Calculations on thermal ALD of TiSi on Si-terminated TiSi(210) (axes b < c < a) from TiCpCl3, then SiHCl3, then H2 (doses: 10 Pa for 2 s then 100 Pa for 10 s then 100 Pa for 10 s, with 5 s purges) with a mean-field microkinetic model on rev-vdW-DF2 (worse than guessing on published processes) (remark: this model missed its lab check; the model has no sink for the precursor's carbon, so any that stays limits growth; some by-products' volatility is assumed; no growth of TiSi, with solid TiC favoured; that may be false, as this functional puts deposition too far uphill; the amount may depend on the film's assumed reach) yield a net areal density of Si atoms added per cycle at 300 °C of 0.00 atoms/nm² and a net areal density of Ti atoms added per cycle at 300 °C of 0.00 atoms/nm². With a mean-field microkinetic model on optB88-vdW//rev-vdW-DF2 (worse than guessing on published processes), we obtain for thermal ALD of TiSi2 on Si/Ti-terminated C54-TiSi2(131) (axes a < b < c) from Ti(N(CH3)2)4, then SiHCl3, then H2 (doses: 10 Pa for 2 s then 100 Pa for 10 s then 100 Pa for 10 s, with 5 s purges) (remark: this model missed its lab check; the model has no sink for the precursor's carbon, so any that stays limits growth; some by-products' volatility is assumed; saturation is unsure, as dense layers rebuild the surface; no growth of TiSi2, with solid Si3N4 favoured; that may be false, as this functional puts deposition too far uphill) a net areal density of Si atoms added per cycle at 200 °C of 0.00 atoms/nm² and a net areal density of Ti atoms added per cycle at 200 °C of 0.00 atoms/nm².